Compound, Space group, System, observed, Functional, Remark, Calculated band gap [eV]
La2Ti2O7 pyrochlore, -, -, "La2Ti2O7 (monoclinic perovskite, P21): band gap = 3.8 eV", HSE06, -, 4.47
Sr3CuAg2, Pnma, -, -, r2SCAN+rVV10, -, 0.00
NdAsTe, Pnma, -, -, r2SCANh, 4f levels left out, 0.55
La32ON31, Pm-3m, without spin polarization, -, r²SCAN, -, 0.00
InSiTe3, P-31m, -, -, G0W0 with spin-orbit coupling, -, 0.95
GeAsSe, Pnna, -, -, HSE06, -, 2.27
Cs2MnF8, Pnma, -, -, HSE06, -, 2.18
B4C, Cm, -, B4C (R-3m): band gap = 2.09 eV (optical measurements), evGW0, -, 4.13
Ra4SrZr5O15, R-3m, -, -, r²SCAN, -, 3.74
HgZn2Te2Se, Cmc21, -, -, an optimally tuned hybrid with spin-orbit coupling, -, 1.51
ScZr5N6, C2/m, -, -, PBEsol, -, 0.00
K3Ca2BiO6, C2/m, -, -, HSE06, -, 3.34
ThCCl, C2/m, -, -, r2SCAN+D4, -, 0.00
TmMoO4, P2/c, without spin polarization, -, r²SCAN, 4f levels left out, 0.00
double perovskite La2ZnPtO6, -, -, -, HSE06, -, 3.35
CsScSe2, R-3m, -, -, HSE06, -, 2.16